Calculations on MoCl5 adsorbed on a full inhibitor layer of pentanenitrile (bound by BuCN → C5H8N* + ½ H2; 2.8 per nm²), less one molecule per cell, on pristine TiN(100) (1.78 nm² surface unit cell, gas-phase pressure of 10 Pa) with transition-state theory on r2SCAN+rVV10 (remark: not checked against measurements; its electronic state is in doubt; with estimated vibrations) yield a log10 of the equilibrium fractional coverage by the intact molecule, ignoring reactions (400 °C) of 0.0.